Computed values

1. V3TiLi3O8 (C2/m): r2SCAN + spin-orbit coupling magnetic anisotropy constant 0.13 MJ/m³, magnetic anisotropy energy 0.040 meV per magnetic atom
2. IrCoMnTa (Pmmm): r2SCAN + spin-orbit coupling magnetic anisotropy constant 9.83 MJ/m³, magnetic anisotropy energy 1.8 meV per magnetic atom, magnetic anisotropy field 21 T, magnetic hardness parameter 3.04, bound on the energy product 266 kJ/m³
3. Zn4RhMn (Immm): r2SCAN + spin-orbit coupling magnetic anisotropy constant 0.050 MJ/m³, magnetic anisotropy energy 0.026 meV per magnetic atom
4. Mn2Ni4Zn2C (I4/mmm): r2SCAN + spin-orbit coupling magnetic anisotropy constant -1.26 MJ/m³, magnetic anisotropy energy -0.13 meV per magnetic atom